Calculated properties

Within PET-OMat-S+D3(BJ) (machine-learned potential), ordered AlAs₀.₈₇₅Sb₀.₁₂₅ [No. 115] (remark: without LO-TO splitting) is found to have a maximum zone-center phonon frequency (no LO-TO splitting) of 389 cm^-1.

Within HSE06, CsMgBiBr₆ [No. 149] is found to have an enthalpy of formation of -1.42 eV/atom.